Simulation summary

According to ωB97M-V//ωB97X-D3(BJ), the gas-phase dissociative electron attachment e⁻ + Hf(OEt)4 → Hf(OEt)3⁻ + OEt (remark: not checked against measurements; a structure keeps a stray imaginary mode) has a thermochemical threshold energy at 0 K of 4.75 eV.
According to r²SCAN+rVV10, zinc blende Al0.67Sc0.33N with In on 12.5% of the cation sites (stress-free, one quasi-random Al26Sc16In6N48 cell) has an effective coordination number of N of 3.8 and a mean bond length of N of 1.977 Å.
At the HSE06 level, an O atom (bonded to 1 Ga at 1.82 Å, 2 Zn at 2.04 to 2.09 Å and 1 In at 2.11 Å; 6.9 Å into the amorphous In3GaZn2O8 from the interface) in a stack of a-HfO2/a-In3GaZn2O8 stack (remark: one small model of the interface) shows an intrinsic-atomic-orbital (IAO) charge of O (ground state) of -0.99 e.
According to r2SCAN, a hydroxyl's H at interstitial H (charge +1) in amorphous 2:2:1 indium-gallium-zinc oxide (remark: such values missed their lab check, which had only other elements; a learned potential made the glass; some sites include a lasting rearrangement of the glass) has a size of the quadrupole coupling C_Q of ²H (mean over 32 sites) of 0.232 MHz, a size of the quadrupole coupling C_Q of ²H (lowest of 32 sites) of 0.125 MHz, a size of the quadrupole coupling C_Q of ²H (highest of 32 sites) of 0.298 MHz, a scatter (1σ) of the size of the quadrupole coupling C_Q of ²H (over 32 sites) of 0.042 MHz, a size of the quadrupole coupling C_Q of ²H (mean over the 3 sites where its O is bonded to 2 Ga) of 0.206 MHz and a size of the quadrupole coupling C_Q of ²H (mean over the 3 sites where its O is bonded to 1 Ga and 1 Zn) of 0.259 MHz.
According to r²SCAN + Boltzmann transport, HfNi2Si2 [I4/mmm] (remark: this method missed its lab check) has an electron mean free path at 295 K, as ρλ over the phonon-limited resistivity (along a) of 7.73 nm, an electron mean free path at 295 K, as ρλ over the phonon-limited resistivity (along c) of 8.64 nm, a current-weighted electron mean free path at 295 K (along a) of 8.69 nm and a current-weighted electron mean free path at 295 K (along c) of 9.47 nm.
At the PBEsol (partly with r²SCAN force constants) + T-matrix and Boltzmann transport level, Sn on Hf's site in monoclinic HfO2 [P21/c] (neutral, averaged over directions) (remark: the same calculation in r2SCAN missed its lab check; the host's anharmonic force constants fit less well than usual) shows a threshold defect concentration (lowering the lattice thermal conductivity at 300 K by 10%) of 2.4e+20 cm⁻³.
According to RPBE on rescaled r²SCAN geometries, a free-standing (111) nanofilm (thickness 1.24 nm) of NiSi2 [Fm-3m] (12 atomic layers, both faces Si-terminated and cut 0.78 Å above the next Ni layer, with 8 O atoms/nm² adsorbed in an ordered layer on the top face) (remark: this method missed its lab check on elements' work functions) has a work function (mean of the top and bottom faces) of 5.40 eV.
At the rev-vdW-DF2//r²SCAN+rVV10 level, the reaction SiMe3(NMe2) → SiMe3* + NMe2* (with further changes of bonds; SiMe3(NMe2) = (dimethylamino)trimethylsilane) on (0001) facet of hexagonal La2O3 bearing 10.0 hydroxyl (OH) groups per square nanometer (1.20 nm² cell) (remark: r2SCAN+rVV10 missed its lab check on barriers; the slab has a lower form; the surface has many forms, and lower ones may exist) shows an activation barrier (from the adsorbed state) of 1.12 eV and a transition-state energy (relative to the separated reactants) of 0.45 eV.
According to harmonic transition-state theory on RPBE//rev-vdW-DF2, the reaction SiH3SiH2SiH2* → SiH3SiH2* + SiH2* on Si-terminated C49-TiSi2(021) (axes a < c < b) has a log10 of the forward rate constant in s⁻¹ (200 °C) of 7.3, a log10 of the forward rate constant in s⁻¹ (300 °C) of 8.3, a log10 of the forward rate constant in s⁻¹ (400 °C) of 9.0 and a log10 of the backward rate constant in s⁻¹ (300 °C, per site at unit coverages) of 6.5.
At the HSE06 level, an O vacancy near the interface of amorphous Al2O3 on amorphous InGaZn4O7 (0.2 Å into the amorphous InGaZn4O7 from interface 2, total charge 0, reaction: the O vacancy + H2 → 2 H on its cations) (remark: one path at one site in one model; an end point may not be fully relaxed; not checked against measurements) shows a forward barrier of 0.75 eV.
According to r²SCAN+rVV10, HfO2:Sc (6.25 cat%) in the monoclinic P21/c phase with compensating V_O on 1.56% of sites (clamped to the polar phase's (001) plane at +2% biaxial strain, in its own lowest orientation, one quasi-random Hf30Sc2O63 cell) has a volume per cation site of 34.40 Å³ and a mean in-plane stress (positive if tensile) of 0.0 GPa.
At the HSE06 (partly with r²SCAN force constants) + T-matrix and Boltzmann transport level, Mg on B's site in BN [F-43m] (charge -1, no free-carrier scattering, 1e20 defects/cm³) (remark: the same calculation in r2SCAN missed its lab check on dopants that give free carriers; the defect's scattering is probably a little low) shows a lattice thermal conductivity at 300 K (free paths limited by boundaries to 20 nm) of 56.6 W/(m K), a lattice thermal conductivity at 300 K (free paths limited by boundaries to 100 nm) of 135 W/(m K) and a lattice thermal conductivity at 300 K (free paths limited by boundaries to 1000 nm) of 246 W/(m K).